Relaxed structures from a DFT study of Pd on Si's site at the 90° Shockley partial in Si (Fd-3m)

They can include metastable forms and reference structures, such as a clean host or a free molecule. Learned potentials proposed many of the starting structures, and made any amorphous part.

The defect in the dipole's cell (PdSi575, charge -1, net moment 1 μB), relaxed in r2SCAN:
576
Lattice="18.8433 -18.9121 -0.0004 21.0148 18.9121 -0.0003 0 0 15.3992" pbc="T T T"
Si 16.446 -12.997 0.044
Si 23.081 -12.993 0.044
Si 18.663 -12.208 0.037
Si 25.254 -12.159 0.036
Si 11.928 -9.854 0.031
Si 7.475 -6.657 0.05
Si 9.706 -5.788 0.046
Si 30.71 5.793 0.048
Si 32.943 6.658 0.047
Si 26.256 9.056 0.001
Si 28.496 9.856 0.031
Si 15.145 12.207 0.001
Si 21.75 12.212 0.033
Si 17.328 13.013 0.029
Si 23.967 12.998 0.045
Si 21.004 -16.153 0.098
Si 16.537 -15.358 0.084
Si 9.697 -3.372 0.066
Si 31.764 -2.851 0.101
Si 5.065 -2.748 0.106
Si 35.336 2.75 0.091
Si 8.649 2.899 0.127
Si 30.712 3.379 0.072
Si 4.337 3.566 0.1
Si 17.22 15.365 0.077
Si 23.867 15.358 0.087
Si 19.4 16.165 0.084
Si 37.884 -0.396 0.153
Si 2.477 0.401 0.186
Si 35.592 0.384 0.185
Si 4.736 -0.393 0.258
Si 9.094 0.62 0.531
Si 31.288 -0.583 0.563
Si 11.365 0.63 1.422
Si 29.039 -0.618 1.497
Si 15.751 -0.394 1.69
Si 24.656 0.405 1.73
Si 26.365 -5.93 1.849
Si 26.425 -3.594 1.817
Si 13.151 -3.473 1.822
Si 19.899 -3.542 1.831
Si 28.636 -2.906 1.801
Si 15.452 -2.74 1.818
Si 22.133 -2.738 1.825
Si 22.404 -0.387 1.773
Si 18.015 0.396 1.754
Si 18.29 2.746 1.813
Si 24.969 2.751 1.834
Si 11.778 2.913 1.782
Si 20.527 3.549 1.828
Si 27.267 3.491 1.847
Si 13.993 3.6 1.8
Si 14.053 5.939 1.838
Si 15.292 -9.841 1.928
Si 21.943 -9.848 1.917
Si 28.52 -9.797 1.866
Si 17.524 -9.057 1.917
Si 24.139 -9.041 1.908
Si 30.737 -6.789 1.864
Si 17.558 -6.693 1.876
Si 24.16 -6.698 1.869
Si 13.086 -5.854 1.878
Si 19.79 -5.902 1.868
Si 20.633 5.908 1.864
Si 27.335 5.868 1.891
Si 16.257 6.715 1.856
Si 22.867 6.698 1.877
Si 9.686 6.799 1.859
Si 16.274 9.063 1.889
Si 22.898 9.062 1.915
Si 11.904 9.809 1.866
Si 25.13 9.847 1.929
Si 18.474 9.858 1.909
Si 18.432 12.213 1.947
Si 17.684 -16.146 2.014
Si 19.883 -15.354 2.014
Si 13.087 -13.02 1.978
Si 19.781 -12.998 1.968
Si 15.314 -12.212 1.964
Si 21.979 -12.202 1.962
Si 10.814 -9.027 1.957
Si 10.828 -6.621 1.959
Si 32.911 -5.967 1.95
Si 6.318 -5.887 1.98
Si 32.845 -3.634 2.008
Si 6.245 -3.514 2.017
Si 34.978 -2.754 2.022
Si 8.467 -2.649 2.027
Si 31.951 2.661 2.029
Si 5.439 2.768 2.035
Si 34.173 3.52 2.011
Si 7.567 3.661 2.039
Si 7.508 5.992 1.967
Si 29.595 6.631 1.962
Si 29.609 9.035 1.96
Si 25.106 12.218 1.964
Si 20.632 13.006 1.961
Si 20.524 15.363 2.003
Si 22.723 16.152 2.015
Si 1.387 -0.401 2.092
Si 38.98 0.403 2.075
Si 34.602 -0.407 2.183
Si 5.809 0.422 2.204
Si 8.088 -0.311 2.389
Si 32.326 0.327 2.401
Si 12.38 -0.302 3.418
Si 28.041 0.312 3.477
Si 25.749 -0.396 3.622
Si 14.676 0.408 3.592
Si 29.646 -3.746 3.745
Si 25.422 -2.741 3.734
Si 12.027 -2.645 3.74
Si 19.083 -0.398 3.693
Si 21.336 0.409 3.703
Si 15.001 2.753 3.718
Si 17.223 3.543 3.741
Si 10.774 3.759 3.733
Si 18.637 -9.843 3.847
Si 25.225 -9.825 3.837
Si 14.168 -9.049 3.849
Si 20.852 -9.05 3.838
Si 27.421 -9.049 3.793
Si 14.198 -6.668 3.808
Si 20.884 -6.691 3.798
Si 27.424 -6.73 3.777
Si 29.643 -6.051 3.777
Si 16.452 -5.902 3.796
Si 23.098 -5.888 3.79
Si 16.552 -3.539 3.751
Si 23.201 -3.531 3.753
Si 18.813 -2.75 3.752
Si 28.396 2.658 3.759
Si 21.609 2.761 3.755
Si 23.87 3.549 3.764
Si 17.323 5.902 3.778
Si 23.971 5.912 3.801
Si 10.78 6.063 3.772
Si 13 6.741 3.771
Si 19.541 6.699 3.793
Si 26.225 6.681 3.819
Si 13.002 9.06 3.791
Si 19.569 9.058 3.829
Si 15.198 9.84 3.826
Si 21.785 9.85 3.843
Si 21.004 -16.153 3.945
Si 16.552 -15.351 3.935
Si 16.454 -12.991 3.895
Si 23.082 -12.993 3.893
Si 18.669 -12.204 3.888
Si 25.254 -12.159 3.886
Si 11.929 -9.85 3.882
Si 7.474 -6.654 3.901
Si 9.706 -5.787 3.896
Si 9.696 -3.371 3.917
Si 35.355 2.758 3.947
Si 30.729 3.382 3.922
Si 4.337 3.567 3.948
Si 30.716 5.797 3.898
Si 32.948 6.663 3.899
Si 26.254 9.06 3.854
Si 28.494 9.86 3.884
Si 15.166 12.173 3.867
Si 21.75 12.211 3.88
Si 17.34 13.003 3.881
Si 23.966 12.998 3.893
Si 17.24 15.356 3.933
Si 23.868 15.358 3.933
Si 19.417 16.162 3.94
Si 31.774 -2.881 3.956
Si 5.065 -2.748 3.952
Si 37.944 -0.392 4.024
Si 2.476 0.401 4.021
Si 8.648 2.897 3.977
Si 4.735 -0.393 4.098
Si 35.688 0.402 4.077
Si 31.33 -0.607 4.382
Si 9.091 0.618 4.382
Si 29.074 -0.614 5.322
Si 11.362 0.629 5.272
Si 15.751 -0.394 5.545
Si 28.651 -2.899 5.649
Si 22.424 -0.385 5.62
Si 18.015 0.398 5.614
Si 24.688 0.404 5.574
Si 11.777 2.911 5.633
Si 28.52 -9.797 5.715
Si 30.737 -6.785 5.712
Si 17.56 -6.691 5.726
Si 24.166 -6.692 5.719
Si 13.086 -5.854 5.729
Si 19.793 -5.9 5.719
Si 26.371 -5.922 5.698
Si 26.436 -3.584 5.664
Si 13.151 -3.472 5.673
Si 19.902 -3.54 5.681
Si 15.452 -2.74 5.67
Si 22.138 -2.735 5.674
Si 18.288 2.749 5.667
Si 24.979 2.751 5.681
Si 20.526 3.55 5.684
Si 27.279 3.483 5.692
Si 13.992 3.598 5.652
Si 14.053 5.938 5.692
Si 20.631 5.91 5.718
Si 27.34 5.864 5.738
Si 16.26 6.706 5.71
Si 22.865 6.7 5.732
Si 9.685 6.799 5.709
Si 16.28 9.05 5.748
Si 11.903 9.812 5.714
Si 13.092 -13.018 5.829
Si 19.787 -12.993 5.819
Si 15.318 -12.21 5.815
Si 21.984 -12.198 5.812
Si 15.294 -9.839 5.778
Si 21.947 -9.844 5.767
Si 17.526 -9.055 5.767
Si 10.815 -9.026 5.809
Si 24.143 -9.037 5.758
Si 10.828 -6.621 5.81
Si 32.919 -5.982 5.799
Si 6.316 -5.884 5.83
Si 7.507 5.992 5.817
Si 29.599 6.628 5.814
Si 29.61 9.034 5.809
Si 22.896 9.064 5.767
Si 25.128 9.849 5.782
Si 18.478 9.852 5.759
Si 18.441 12.205 5.799
Si 25.103 12.22 5.816
Si 20.639 13.001 5.812
Si 17.697 -16.141 5.866
Si 19.893 -15.349 5.864
Si 32.861 -3.653 5.861
Si 6.242 -3.512 5.867
Si 34.99 -2.761 5.868
Si 8.464 -2.648 5.877
Si 1.423 -0.399 5.945
Si 39.04 0.413 5.931
Si 31.961 2.655 5.878
Si 5.435 2.768 5.885
Si 34.181 3.522 5.863
Si 7.565 3.66 5.889
Si 20.536 15.357 5.855
Si 22.733 16.151 5.866
Si 34.634 -0.412 6.026
Si 5.797 0.42 6.053
Si 8.081 -0.31 6.239
Si 32.356 0.318 6.222
Si 12.376 -0.303 7.269
Si 28.081 0.314 7.331
Si 14.671 0.407 7.442
Si 19.101 -0.397 7.545
Si 25.783 -0.395 7.471
Si 27.422 -9.046 7.642
Si 20.888 -6.688 7.648
Si 27.428 -6.727 7.625
Si 29.646 -6.045 7.626
Si 16.454 -5.901 7.646
Si 23.102 -5.884 7.64
Si 29.659 -3.741 7.596
Si 16.556 -3.538 7.602
Si 23.208 -3.527 7.601
Si 18.819 -2.749 7.603
Si 25.43 -2.736 7.581
Si 12.025 -2.645 7.59
Si 21.365 0.405 7.559
Si 28.412 2.66 7.606
Si 14.999 2.751 7.569
Si 21.618 2.759 7.606
Si 17.221 3.543 7.595
Si 23.882 3.542 7.616
Si 10.773 3.76 7.583
Si 17.323 5.901 7.634
Si 10.78 6.066 7.622
Si 12.998 6.747 7.622
Si 19.539 6.701 7.646
Si 12.999 9.069 7.644
Si 16.459 -12.988 7.745
Si 23.082 -12.992 7.744
Si 18.673 -12.201 7.738
Si 25.255 -12.158 7.736
Si 11.931 -9.852 7.732
Si 18.64 -9.841 7.697
Si 25.226 -9.824 7.687
Si 14.169 -9.049 7.699
Si 20.854 -9.047 7.688
Si 7.473 -6.653 7.749
Si 14.199 -6.668 7.658
Si 9.705 -5.786 7.746
Si 30.722 5.788 7.748
Si 23.975 5.907 7.652
Si 26.23 6.673 7.669
Si 19.569 9.059 7.683
Si 26.256 9.056 7.703
Si 15.198 9.84 7.677
Si 21.785 9.852 7.697
Si 28.494 9.861 7.731
Si 15.168 12.172 7.723
Si 21.751 12.212 7.735
Si 17.345 12.997 7.728
Si 23.966 13 7.747
Si 21.005 -16.152 7.799
Si 16.558 -15.347 7.785
Si 9.695 -3.37 7.766
Si 31.793 -2.892 7.798
Si 5.064 -2.747 7.806
Si 35.366 2.757 7.796
Si 8.647 2.898 7.827
Si 30.744 3.372 7.779
Si 4.338 3.567 7.8
Si 32.951 6.66 7.751
Si 17.25 15.346 7.779
Si 23.867 15.36 7.789
Si 19.424 16.159 7.785
Si 37.98 -0.392 7.855
Si 2.475 0.402 7.889
Si 35.744 0.408 7.898
Si 4.734 -0.392 7.959
Si 31.399 -0.611 8.212
Si 9.088 0.619 8.231
Si 11.36 0.629 9.122
Si 29.149 -0.615 9.169
Si 15.75 -0.395 9.391
Si 24.745 0.392 9.445
Si 26.373 -5.918 9.545
Si 26.444 -3.581 9.508
Si 13.15 -3.473 9.523
Si 19.91 -3.538 9.531
Si 28.655 -2.885 9.496
Si 15.452 -2.74 9.519
Si 22.149 -2.734 9.526
Si 22.461 -0.388 9.479
Si 18.014 0.396 9.457
Si 18.29 2.747 9.516
Si 24.994 2.745 9.535
Si 11.776 2.912 9.482
Si 20.528 3.55 9.531
Si 27.294 3.473 9.547
Si 13.991 3.599 9.501
Si 14.052 5.939 9.541
Si 15.296 -9.84 9.627
Si 21.948 -9.844 9.618
Si 28.521 -9.791 9.565
Si 17.526 -9.055 9.617
Si 24.143 -9.036 9.608
Si 30.736 -6.767 9.569
Si 17.563 -6.691 9.575
Si 24.169 -6.692 9.568
Si 13.086 -5.854 9.578
Si 19.796 -5.898 9.569
Si 20.633 5.91 9.567
Si 27.347 5.857 9.588
Si 16.257 6.711 9.563
Si 22.867 6.699 9.58
Si 9.686 6.804 9.559
Si 16.277 9.057 9.603
Si 22.898 9.063 9.617
Si 11.901 9.826 9.567
Si 25.13 9.847 9.631
Si 18.475 9.856 9.613
Si 17.69 -16.145 9.72
Si 19.887 -15.352 9.717
Si 13.094 -13.028 9.678
Si 19.784 -12.996 9.67
Si 15.317 -12.212 9.663
Si 21.982 -12.199 9.663
Si 10.815 -9.025 9.657
Si 10.828 -6.62 9.658
Si 32.919 -5.968 9.65
Si 6.317 -5.886 9.681
Si 32.849 -3.639 9.73
Si 6.243 -3.513 9.719
Si 34.994 -2.77 9.703
Si 8.465 -2.648 9.728
Si 31.981 2.594 9.721
Si 5.438 2.769 9.736
Si 34.178 3.509 9.71
Si 7.567 3.662 9.739
Si 7.508 5.994 9.667
Si 29.601 6.635 9.656
Si 29.61 9.036 9.655
Si 18.436 12.21 9.655
Si 25.105 12.219 9.666
Si 20.635 13.005 9.665
Si 20.529 15.361 9.711
Si 22.727 16.153 9.721
Si 1.401 -0.399 9.81
Si 34.705 -0.415 9.824
Si 39.003 0.405 9.804
Si 5.803 0.422 9.908
Si 8.084 -0.31 10.091
Si 32.465 0.239 10.063
Si 12.377 -0.303 11.117
Si 28.225 0.289 11.237
Si 25.868 -0.416 11.338
Si 14.672 0.407 11.29
Si 16.556 -3.538 11.45
Si 18.818 -2.75 11.45
Si 25.448 -2.748 11.438
Si 12.026 -2.645 11.439
Si 19.095 -0.399 11.387
Si 21.355 0.406 11.393
Si 14.999 2.752 11.417
Si 17.222 3.543 11.443
Si 10.774 3.761 11.433
Si 18.637 -9.845 11.546
Si 25.23 -9.818 11.537
Si 20.851 -9.05 11.537
Si 14.17 -9.048 11.547
Si 27.426 -9.033 11.491
Si 14.201 -6.667 11.507
Si 20.888 -6.691 11.497
Si 27.435 -6.71 11.474
Si 29.647 -5.997 11.477
Si 16.454 -5.901 11.495
Si 23.103 -5.887 11.489
Si 29.676 -3.677 11.454
Si 23.219 -3.529 11.452
Si 28.434 2.651 11.462
Si 21.618 2.758 11.451
Si 23.882 3.543 11.459
Si 17.323 5.901 11.483
Si 23.976 5.907 11.499
Si 10.78 6.066 11.472
Si 12.998 6.747 11.47
Si 19.54 6.701 11.495
Si 26.231 6.674 11.514
Si 12.999 9.068 11.49
Si 19.569 9.06 11.533
Si 15.193 9.85 11.532
Si 21.785 9.852 11.545
Si 21.005 -16.152 11.65
Si 16.543 -15.358 11.637
Si 16.45 -12.997 11.595
Si 23.084 -12.99 11.594
Si 18.665 -12.206 11.589
Si 25.256 -12.154 11.585
Si 11.933 -9.849 11.579
Si 7.475 -6.656 11.6
Si 9.706 -5.788 11.596
Si 9.696 -3.371 11.616
Si 31.766 -2.697 11.578
Si 35.346 2.743 11.649
Si 30.749 3.386 11.596
Si 30.727 5.799 11.581
Si 32.951 6.667 11.593
Si 26.257 9.055 11.551
Si 28.496 9.857 11.581
Si 15.156 12.187 11.577
Si 21.75 12.212 11.585
Si 17.334 13.007 11.584
Si 23.966 12.999 11.596
Si 17.231 15.358 11.633
Si 23.867 15.359 11.639
Si 19.409 16.163 11.643
Si 5.064 -2.748 11.657
Si 37.922 -0.394 11.74
Si 2.476 0.402 11.74
Si 8.648 2.898 11.677
Si 4.338 3.568 11.65
Si 4.735 -0.392 11.808
Si 35.652 0.384 11.793
Pd 31.109 -0.425 11.918
Si 9.091 0.62 12.081
Si 11.362 0.63 12.972
Si 29.113 -0.616 13.226
Si 15.75 -0.395 13.239
Si 22.441 -0.389 13.306
Si 18.014 0.396 13.303
Si 24.716 0.393 13.253
Si 11.777 2.912 13.332
Si 13.992 3.599 13.35
Si 28.519 -9.791 13.413
Si 30.728 -6.771 13.403
Si 17.56 -6.695 13.424
Si 24.161 -6.702 13.419
Si 13.086 -5.854 13.427
Si 19.793 -5.902 13.417
Si 26.364 -5.934 13.4
Si 26.434 -3.604 13.376
Si 13.151 -3.473 13.372
Si 19.906 -3.542 13.377
Si 28.633 -2.895 13.376
Si 15.452 -2.74 13.368
Si 22.144 -2.737 13.37
Si 18.29 2.746 13.363
Si 24.989 2.743 13.376
Si 20.527 3.549 13.378
Si 27.288 3.478 13.385
Si 14.053 5.939 13.389
Si 20.633 5.909 13.415
Si 27.345 5.859 13.434
Si 16.258 6.711 13.412
Si 22.867 6.699 13.427
Si 9.686 6.804 13.408
Si 16.276 9.057 13.449
Si 11.901 9.823 13.41
Si 13.077 -13.033 13.524
Si 19.782 -12.998 13.519
Si 15.306 -12.22 13.513
Si 21.979 -12.203 13.512
Si 15.29 -9.846 13.477
Si 21.944 -9.849 13.467
Si 17.522 -9.059 13.466
Si 10.815 -9.027 13.506
Si 24.138 -9.043 13.457
Si 10.828 -6.622 13.508
Si 6.318 -5.886 13.53
Si 32.885 -5.914 13.481
Si 32.799 -3.561 13.506
Si 7.508 5.994 13.516
Si 29.603 6.624 13.502
Si 29.612 9.03 13.506
Si 22.898 9.063 13.465
Si 25.131 9.847 13.479
Si 18.474 9.858 13.462
Si 18.434 12.213 13.503
Si 25.105 12.218 13.515
Si 20.634 13.004 13.514
Si 17.687 -16.146 13.569
Si 19.885 -15.353 13.566
Si 6.244 -3.514 13.568
Si 34.958 -2.749 13.558
Si 8.466 -2.648 13.578
Si 39.004 0.406 13.65
Si 31.914 2.641 13.568
Si 5.438 2.769 13.585
Si 34.152 3.5 13.557
Si 7.567 3.662 13.589
Si 20.526 15.36 13.558
Si 22.724 16.152 13.57
Si 1.401 -0.401 13.657
Si 34.457 -0.428 13.685
Si 5.804 0.422 13.757
Si 8.086 -0.31 13.94
Si 32.093 0.287 13.887
Si 12.379 -0.303 14.966
Si 27.985 0.323 15.073
Si 14.674 0.407 15.139
Si 19.094 -0.399 15.233
Si 25.72 -0.405 15.193
Si 21.354 0.406 15.237
Si 27.421 -9.049 15.343
Si 20.881 -6.695 15.348
Si 27.425 -6.73 15.328
Si 29.645 -6.054 15.332
Si 16.453 -5.903 15.344
Si 23.095 -5.892 15.339
Si 29.648 -3.753 15.303
Si 16.555 -3.539 15.299
Si 23.197 -3.536 15.304
Si 18.818 -2.751 15.298
Si 25.416 -2.751 15.285
Si 12.027 -2.645 15.288
Si 28.383 2.663 15.322
Si 15 2.751 15.266
Si 21.616 2.758 15.299
Si 17.223 3.542 15.291
Si 23.879 3.543 15.304
Si 10.775 3.762 15.282
Si 17.324 5.9 15.33
Si 23.975 5.908 15.347
Si 10.78 6.067 15.32
Si 12.999 6.748 15.318
Si 19.54 6.701 15.343
Si 12.998 9.07 15.336
Si 18.634 -9.847 15.396
Si 25.225 -9.826 15.387
Si 14.167 -9.051 15.397
Si 20.849 -9.053 15.387
Si 14.198 -6.669 15.356
Si 26.23 6.675 15.362
Si 19.569 9.06 15.381
Si 15.188 9.864 15.368
Si 21.785 9.851 15.394
